First-principles data

Ca and Si co-doped wurtzite AlN (16.7% and 16.7% of cation sites, respectively), (0001) film at 0% biaxial strain, one quasi-random Al32Ca8Si8N48 cell, lowest unconstrained path found for polarization reversal in 48 formula units by DFT-LDA (remark: not checked against measurements) => energy barrier for polarization reversal 65.0 meV per formula unit